Computed values

PBEsol run on GaMoTa2 (Fm-3m, no. 225) (remark: doubtful) finished: density of states at the Fermi energy = 1.422 states/eV per atom
r2SCAN run on SiSn (P3m1, no. 156) finished: density of states at the Fermi energy = 0.169 states/eV per atom
PBE run on Bi4Pt (P4/nbm, no. 125), under +1.8% shear between [110] and [001] (remark: doubtful) finished: density of states at the Fermi energy = 0.463 states/eV per atom
LAK run on vanadium nitride (Fm-3m, no. 225), pressurized to 9 GPa finished: density of states at the Fermi energy = 0.846 states/eV per atom, ⟨v_F⟩ = 4.372 10⁵ m/s
PBEsol run on AlWHf (P-6m2, no. 187), cell parameters taken from TiWAl finished: density of states at the Fermi energy = 0.377 states/eV per atom, ⟨v_F⟩ = 6.770 10⁵ m/s
AM05 run on InGaNAs (P3m1) finished: density of states at the Fermi energy = 0.326 states/eV per atom, ⟨v_F⟩ = 3.898 10⁵ m/s
r2SCAN run on rock-salt ZrC (Fm-3m) finished: density of states at the Fermi energy = 0.135 states/eV per atom
LAK run on Pd3Ir (P-6m2, no. 187), cell parameters taken from IrRh3 finished: density of states at the Fermi energy = 1.547 states/eV per atom